DFT (r2SCAN) predicts that I substituting for Te (next to 3 In, 2 Pb and 1 Th) in ThIn2PbTe4 (P2/m) (1 in 16) (remark: doubtful: the moment doesn't fit the electron count, so bands are partly filled on this k-mesh) has a total magnetic moment per cell of 0.834 Bohr magnetons and a largest local spin magnetic moment μ_spin of 0.165 Bohr magnetons.